DFT results

| Crystal | Space group | Method | Shear modulus [GPa] | Young's modulus [GPa] |
|---|---|---|---|---|
| farringtonite-type cobaltous phosphate | P2₁/c, No. 14 | r²SCAN+U | 35 | 92 |
| VO2 | Pbca | r²SCAN+U | 96 | 252 |
| Co2Pd3 | I4/mmm | DFT-r2SCAN | 59 | 161 |
| Pt₂CuGa | P4/mmm, No. 123 | DFT-r2SCAN | 79.5 | 212 |
| V₂CS₂ | R3̄m, No. 166 | DFT-r2SCAN | 35 | 87 |
| Rh₂Se₃ | R3̄c, No. 167 | r²SCAN+rVV10 | 62 | 160 |
| half-Heusler YAuSn | F-43m | DFT-r2SCAN | 46 | 117 |
| Fe₃Si₄O₁₂ | P1̄, No. 2 | r²SCAN+U+rVV10 | 36 | 92 |